Calculated properties

Calculations on a lone chromium (Cr) atom on free-standing pristine graphene, lattice stretched 4% in both in-plane directions with r2SCAN+rVV10 (remark: not checked against measurements; assumes that the spin changes freely) yield an Eb for penetration through the sheet, from the most stable site of 6.19 eV.

With r2SCAN meta-GGA, we obtain for a Zn atom (bonded to 5 O; to 4 O without the defect; 3.55 Å from the defect) at an O vacancy (charge +2; the missing O was bonded to 2 Ga and 2 Zn; nearest metals Zn at 2.1 Å, Ga at 2.2 Å, Ga at 2.5 Å, Zn at 2.6 Å and Zn at 3.1 Å) in a-GaZnO (Ga:Zn = 1:2) (remark: such values missed their lab check; a learned potential made the glass; includes a lasting rearrangement of the glass) an electric quadrupole interaction constant C_Q(⁶⁷Zn) of 23.7 MHz and a η (EFG) of 0.76.

Calculations on CH3CH2I(a) → CH2CH2I(a) + H(a) on the Rh(111) surface with a preadsorbed chlorine density of 6.0 atoms/nm² (1.01 nm² cell) with RPBE//rev-vdW-DF2 (remark: not checked against measurements) yield a ΔEr (each adsorbed species calculated separately) of 1.19 eV.

With ωB97M-V//ωB97X-D3(BJ), we obtain for the gas-phase reaction TaCl4I + HI → TaCl3I2 + HCl a κ_Eckart (highest TS, 100 °C) of 1.3, a κ_Eckart (highest TS, 200 °C) of 1.2, a κ_Eckart (highest TS, 300 °C) of 1.1 and a κ_Eckart (highest TS, 400 °C) of 1.1.

With HSE06 hybrid DFT, we obtain for F on O's site next to Hf on Zr's site in monoclinic ZrO2 (space group P21/c) (charge 0, spin 1/2, on the O site with 3 Zr at a mean 2.09 Å, about C1 symmetry) a total spin population on the F atoms of 0.05 electrons, a total spin population on the Hf atoms of 0.00 electrons, a total spin population on the O atoms of 0.26 electrons and a total spin population on the Zr atoms of 0.69 electrons.

With r2SCAN meta-GGA, we obtain for In-site Ge at a perfect (undissociated) screw dislocation in cubic indium monophosphide (InP) (space group F-43m, cubic) (Burgers vector 1/2⟨110⟩, line along ⟨110⟩, core structure: glide set, reconstructed with a double period, one defect per 16.7 Å of line) (remark: this method missed its lab check in Si) a binding energy to the dislocation (positive = attractive) at a Fermi level 0.25 eV above the VBM of 0.31 eV and a binding energy to the dislocation (positive = attractive) at a Fermi level 0.93 eV above the VBM of 0.43 eV.

Calculations on IrO2 (space group P42/mnm) (rutile-type structure, in tension along [110], other stresses relaxed) with r2SCAN meta-GGA (remark: past the first instability in r2SCAN) yield a ρv² of the slowest elastic wave at 15% elongation of 23.7 GPa.

With DFT-LDA, we obtain for a parallel bilayer of CdI2-type ZnBr2 on HfSe2 in AbC AbC stacking (sites lettered from the bottom, anions in capitals, strained to a common lattice) (remark: not checked against measurements) an interlayer distance between facing atomic planes of 3.012 angstrom, a potential step ΔV (upper minus lower vacuum) of 134.2 mV, an interlayer shear mode (SM) frequency for rigid layers of 15.5 cm-1 and an ω_LBM (rigid layers) of 29.6 cm-1.